First-principles data

TiV2MoZn2C2 (space group P3m1)
functional: r²SCAN
mass density: 6.59 g cm⁻³
formation energy ΔE_cp relative to the most competing phases: 87 meV atom⁻¹
electronic DOS g(E_F): 0.46 per eV per atom

K3VO4 (space group P213)
functional: r²SCAN
mass density: 2.73 g cm⁻³
formation energy ΔE_cp relative to the most competing phases: 17 meV atom⁻¹
cohesive energy of the solid: 4.68 eV atom⁻¹

Sc2S3 (space group Immm)
functional: r²SCAN
mass density: 2.87 g cm⁻³
cohesive energy of the solid: 5.57 eV atom⁻¹
experiment: Sc2S3 (Fddd): cohesive energy 5.71 eV per atom (heats of formation); Sc2S3 (orthorhombic, Fddd): density 2.96 g/cm³ (powder, x-ray diffraction)

SrTi2O5 (space group C2)
functional: r²SCAN
mass density: 4.47 g cm⁻³
formation energy ΔE_cp relative to the most competing phases: 11 meV atom⁻¹
cohesive energy of the solid: 6.57 eV atom⁻¹

Pb3CdSe4 (space group R-3m, #166)
functional: r2SCAN+rVV10
mass density: 7.98 g cm⁻³
formation energy ΔE_cp relative to the most competing phases: 25 meV atom⁻¹
cohesive energy of the solid: 3.32 eV atom⁻¹

La3SbTe3 (space group P21/m)
functional: r2SCAN+rVV10
mass density: 5.63 g cm⁻³
formation energy ΔE_cp relative to the most competing phases: 121 meV atom⁻¹
cohesive energy of the solid: 4.97 eV atom⁻¹

Np2Ni3Si5 (space group Ibam, #72)
functional: r²SCAN
mass density: 8.63 g cm⁻³
formation energy ΔE_cp relative to the most competing phases: -22 meV atom⁻¹
cohesive energy of the solid: 5.33 eV atom⁻¹
electronic DOS g(E_F): 0.28 per eV per atom

Lu3Sb5O12 (space group I-43m, #217)
functional: r²SCAN
mass density: 7.25 g cm⁻³
formation energy ΔE_cp relative to the most competing phases: -39 meV atom⁻¹
cohesive energy of the solid: 5.37 eV atom⁻¹

YPd2Au4 (space group I4/mmm, #139)
functional: r²SCAN
mass density: 14.04 g cm⁻³
formation energy ΔE_cp relative to the most competing phases: 38 meV atom⁻¹
cohesive energy of the solid: 4.22 eV atom⁻¹
electronic DOS g(E_F): 0.44 per eV per atom

K2LiCuF6 (space group Fm-3m)
functional: r2SCAN+U
mass density: 3.54 g cm⁻³
formation energy ΔE_cp relative to the most competing phases: -27 meV atom⁻¹

HgSnS3 (space group P21/m, #11)
functional: r²SCAN
mass density: 5.66 g cm⁻³
formation energy ΔE_cp relative to the most competing phases: 41 meV atom⁻¹
cohesive energy of the solid: 2.87 eV atom⁻¹

SrHg2In2 (space group I4/mmm, #139)
functional: r2SCAN+rVV10
mass density: 8.98 g cm⁻³
formation energy ΔE_cp relative to the most competing phases: -10 meV atom⁻¹
cohesive energy of the solid: 2.18 eV atom⁻¹
electronic DOS g(E_F): 0.38 per eV per atom

La3Ga3Al2SnO14 (space group P321, #150)
functional: r²SCAN
mass density: 5.61 g cm⁻³
formation energy ΔE_cp relative to the most competing phases: 18 meV atom⁻¹
cohesive energy of the solid: 5.95 eV atom⁻¹

BeCdGe2As4 (space group I-42m, #121)
functional: r2SCAN+rVV10
mass density: 5.33 g cm⁻³
formation energy ΔE_cp relative to the most competing phases: 48 meV atom⁻¹
cohesive energy of the solid: 3.34 eV atom⁻¹

SrCeSi4 (space group I-4m2, #119)
functional: r²SCAN
mass density: 4.32 g cm⁻³
formation energy ΔE_cp relative to the most competing phases: 6 meV atom⁻¹
cohesive energy of the solid: 4.62 eV atom⁻¹
electronic DOS g(E_F): 0.35 per eV per atom

Pd5CuBi2 (space group Pmma, #51)
functional: r²SCAN
mass density: 12.33 g cm⁻³
formation energy ΔE_cp relative to the most competing phases: 49 meV atom⁻¹
cohesive energy of the solid: 3.80 eV atom⁻¹
electronic DOS g(E_F): 0.49 per eV per atom